First-principles data

LaNi2GeSb (space group P4/nmm) was studied in PBEsol+DMFT, where its maximum long-time d-shell magnetic moment in the paramagnetic phase equals 0.065 μ_B, its largest unscreened (instantaneous) d-shell local moment equals 0.988 μ_B and its quasiparticle mass enhancement equals 1.224.

TiNiSi-type MnCoSi (uniaxial strain ∥ [010]: -2%) was studied in PBEsol+DMFT, where its maximum long-time d-shell magnetic moment in the paramagnetic phase equals 2.862 μ_B and its largest unscreened (instantaneous) d-shell local moment equals 3.175 μ_B.